We ran HSE on Mg2Cd4S4TeSe (Cm) and found that its average distance from Cd to its 4 nearest neighbors is 2.608 Å.